Simulation summary

amorphous In-Ga mixed oxide with a molar In-to-Ga ratio of 2:1, In atom (neighbours O at 2.08, 2.12, 2.13, 2.27, 2.34 and 2.38 Å; H at 2.12 Å; nearest metal Ga at 3.07 Å; 2.12 Å from the defect) at interstitial H (charge 0; as H on metal; nearest metals In at 2.1 Å, Ga at 2.7 Å, In at 2.8 Å, In at 3.2 Å and Ga at 3.2 Å) by r2SCAN meta-GGA (remark: a learned potential made the glass; the structure isn't a minimum in HSE06; this method's Ga and In couplings were 30 to 70% too small in two measured radicals; the isotropic part lacks core polarization; this form is never the stable one in HSE06) -> isotropic ¹¹⁵In hyperfine coupling -202 MHz, principal ¹¹⁵In hyperfine value (smallest in size) -181 MHz, principal ¹¹⁵In hyperfine value (middle in size) -210 MHz, principal ¹¹⁵In hyperfine value (largest in size) -215 MHz
monoclinic GaLaNi in No. 14, r²SCAN geometry, a < b < c setting by PBEsol + Boltzmann transport with a constant relaxation time (remark: the same calculation in r2SCAN missed its lab check on Hall coefficients for a constant mean free path) -> ordinary weak-field Hall coefficient at 295 K (negative if electron-like) (averaged over directions) -0.323 ×10⁻¹⁰ m³/C
α-quartz O<sub>2</sub>Si in No. 154, complex of the O vacancy and the O vacancy (V<sub>O</sub>–V<sub>O</sub>), charge state +2 by r2SCAN meta-GGA (remark: the vacancy's electrons may be shared out unevenly) -> Bader charge of Si (one atom 5.3 Å from the defect's centre) 3.21 e, Bader charge of O (one atom 5.3 Å from the defect's centre) -1.61 e, Bader charge of Si (one atom 5.4 Å from the defect's centre) 3.22 e, Bader charge of O (one atom 5.8 Å from the defect's centre) -1.60 e
a shorted capacitor of tetragonal (P4mm) BaTiO3 (001) between SrO-ended SrRuO3(001) electrodes, 9 cation planes thick, ending in TiO2, cubic perovskite SrRuO3 strained to fit the film, abrupt single-domain model, polarity named as it started by TASK on r2SCAN+rVV10 geometries (remark: not checked against measurements; the film is so thin that its interfaces distort its middle; the film lost most of its polarization as it relaxed) -> out-of-plane electric field in the film (negative if it opposes the polarization) -0.6 MV/cm
(111) surface of silicon with one H atop every top-layer Si atom, etch step (*Si)GeI3 + HF(g) → *SiH + GeI3F(g) (HF breaking the last Ge-Si back bond), 1.15 nm² supercell by r2SCAN+rVV10 -> length of the new Si-H bond in the product 1.50 Å
free pair of neutral zinc and krypton atoms, lowest state found, referenced to the free atoms by scalar-relativistic MP2 (remark: not checked against measurements) -> interaction energy (1.4 Å apart) 23.61 eV, interaction energy (1.5 Å apart) 16.25 eV, interaction energy (1.6 Å apart) 11.34 eV, interaction energy (1.8 Å apart) 5.811 eV, interaction energy (2 Å apart) 3.189 eV, interaction energy (2.2 Å apart) 1.835 eV
O adatom on acetylacetonate-covered Rh(111) (1.3 ligands nm⁻²), 1.57 nm² cell, acac: acetylacetonate by optB88-vdW//rev-vdW-DF2 (remark: the same calculation in rev-vdW-DF2 missed its lab check on clean surfaces) -> formation energy (against H2O(g) and H2(g)) 0.15 eV
free pair of neutral oxygen and potassium atoms, spin-polarized (unrestricted), lowest state found by scalar-relativistic r2SCAN -> expectation value of S² (0.8 Å apart) 0.75, expectation value of S² (0.9 Å apart) 0.75, expectation value of S² (1 Å apart) 0.75, expectation value of S² (1.1 Å apart) 0.75, expectation value of S² (1.2 Å apart) 0.75, expectation value of S² (1.3 Å apart) 0.75
the gas-phase dissociation InMe(NHtBu)⁺ → InMe + NHtBu⁺ (rearranged) by ωB97M-V//ωB97X-D3(BJ) (remark: not checked against measurements) -> dissociation energy at 0 K 0.45 eV
bare W(110) slab, reaction Hf(NEtMe)4 → C12H31HfN4* + H* (by C-H scission; Hf(NEtMe)4 = tetrakis(ethylmethylamido)hafnium) at a full inhibitor layer of butylphosphonic acid (bound by BuPO3H2 → PC4H10O3* + ½ H2; 5.4 per nm²), less one molecule per cell,, surface cell area 1.48 nm² by rev-vdW-DF2//r2SCAN+rVV10 (remark: not checked against measurements; the reference layer relaxed to a lower form) -> reaction energy (from the separated reactants to the adsorbed products) 2.08 eV
clean TiN (100) facet, reaction MoCl5 → MoCl4* + Cl* at a full inhibitor layer of 1,2,4-triazole (bound by triazole → C2H2N3* + ½ H2; 5.6 per nm²), less one molecule per cell,, supercell area 1.78 nm², p<sub>gas</sub> = 10 Pa by transition-state theory on rev-vdW-DF2//r2SCAN+rVV10 (remark: not checked against measurements; from a constrained structure, not a true saddle; its electronic state is in doubt; the product can fall back, so it assumes a further step that takes 1 s; with estimated vibrations) -> log10 of the net rate per site in s⁻¹, ignoring competing reactions (250 °C) 4.1, log10 of the net rate per site in s⁻¹, ignoring competing reactions (400 °C) 2.4, log10 of the net rate per site in s⁻¹, ignoring competing reactions (550 °C) -0.7
pseudomorphic Re on monolayer WS2 by r2SCAN+rVV10 (remark: this method missed its lab check on wetting) -> energy per atom to add monolayer 1 from the unstrained bulk metal (negative if it wets) 4.02 eV, energy per atom to add monolayer 2 from the unstrained bulk metal -0.45 eV, energy per atom to add monolayer 3 from the unstrained bulk metal 1.01 eV, change in surface energy from the first monolayer, against the bulk metal 7.41 J/m², binding energy per atom of the first monolayer against free atoms (positive if bound) 3.94 eV
an adlayer of CH2CHCHCH2 on Mo(110), 1.12 nm² cell by RPBE//rev-vdW-DF2 (remark: a forced packing, past saturation) -> mean adsorption energy per adsorbate (negative if bound) (4.5 per nm²) -0.20 eV
reaction Sc(MeCp)* → Sc(cyclo[C(CH2)CHCHCHCH])* + H* on Al/Sc-terminated Al3Sc(111) by r2SCAN+rVV10//rev-vdW-DF2 (remark: this method puts whole depositions too far uphill) -> reaction energy (each species adsorbed separately) 0.19 eV
displacement of H<sub>2</sub>O from [Ga(C<sub>2</sub>H<sub>7</sub>NO)(H<sub>2</sub>O)<sub>4</sub>]³⁺ by C<sub>2</sub>H<sub>7</sub>NO to form [Ga(C<sub>2</sub>H<sub>7</sub>NO)(C<sub>2</sub>H<sub>8</sub>NO)(OH)(H<sub>2</sub>O)<sub>2</sub>]³⁺ in aqueous solution, ligand, in any protonation state: ethanolamine by LC-ωPBE-D3(BJ)/SMD//B3LYP-D4 with no outer waters (remark: the same calculation in ωB97M-V/SMD missed its lab check; the method's mean absolute error on like measurements is 8.8 log units) -> log10 of the binding constant at 25 °C 10.2
amorphous In-Zn mixed oxide with a molar In-to-Zn ratio of 1:3, In atom (bonded to 5 O; 3.13 Å from the defect) at interstitial H (charge +1; as a hydroxyl; nearest metals Zn at 2.4 Å, Zn at 2.5 Å, Zn at 2.6 Å, In at 2.7 Å and Zn at 2.8 Å) by LAK on r2SCAN geometries (remark: such values missed their lab check, which had only other elements; a learned potential made the glass; includes a lasting rearrangement of the glass) -> quadrupole coupling C_Q of ¹¹⁵In 95 MHz